We ran r²SCAN+D4 on Heusler SnVFe2 (remark: in its own antiferromagnetic order) and found that its magnetic moment is 0.0 μB/atom.